First-principles data

monoclinic Ca2Si2As3Br3 (Cm) by PBEsol => lowest optical phonon at the zone centre (negative if imaginary) -57.06 cm⁻¹